{"formula": "La2 Pd1 Ru1", "sg": "Fm-3m, cubic", "xc": "r²SCAN+SOC", "energy of formation [eV per atom]": -0.44}
{"formula": "O7 Sn2 Ta2", "sg": "C2/m, monoclinic", "xc": "PBEsol", "energy of formation [eV per atom]": -2.25}
{"formula": "Cu3Al3SiSe8", "sg": "P-4", "xc": "GW (G0W0@r²SCAN)", "computed band gap [eV]": 2.29}
{"formula": "Ba2 O6 Y1 Zr1", "sg": "C2/m, monoclinic", "case": "biaxially strained by -2.4% in the (001) plane", "xc": "HSE06", "volume [Å³ per atom]": 15.4}
{"formula": "N2 O1 Zr6", "sg": "P-31m, trigonal", "xc": "PBEsol", "volume [Å³ per atom]": 15.9}
{"formula": "Hf2 N1 Pd1", "sg": "R3m, rhombohedral", "xc": "PBEsol", "elastic constant C13 [GPa]": 122.6, "elastic constant C33 [GPa]": 362.4, "elastic constant C44 [GPa]": 64.01, "Drude plasma energy (mean over directions) [eV]": 3.375, "Drude plasma energy (in the basal plane) [eV]": 3.950, "Drude plasma energy (along c) [eV]": 1.726}
{"formula": "Pd1 Sc1 Sn1 Zn1", "sg": "F-43m, cubic", "xc": "LDA", "density of states within about 0.2 eV of the Fermi level [states/eV per atom]": 0.444, "mean Fermi velocity [10⁵ m/s]": 6.345}
{"formula": "F1 H2 Na2 Rb1", "sg": "I4/mmm, tetragonal", "xc": "r²SCAN", "lowest optical phonon at the zone centre (negative if imaginary) [cm⁻¹]": -89.44, "mean electronic relative permittivity": 2.535, "long-wavelength refractive index (mean over directions)": 1.592, "birefringence (extraordinary less ordinary index)": -0.043}
{"formula": "KBr2", "sg": "C2/m", "case": "+4.5% biaxial strain in the (100) plane", "xc": "PBE0-1/3", "lowest optical phonon at the zone centre (negative if imaginary) [cm⁻¹]": 25.90}
{"formula": "Ba1 Cu2 Ga1 Ge1", "sg": "I-4m2, tetragonal", "xc": "r²SCAN", "volume [Å³ per atom]": 20.8}
{"formula": "As2 Ga2 In1 P1", "sg": "I-4m2, tetragonal", "xc": "PBEsol", "transverse speed of sound in a polycrystal [km/s]": 2.717, "elastic Debye temperature [K]": 314.2}
{"formula": "Pd1 Sr1", "sg": "Cmcm, orthorhombic", "xc": "SG4", "density of states within about 0.2 eV of the Fermi level [states/eV per atom]": 0.290, "mean Fermi velocity [10⁵ m/s]": 3.570}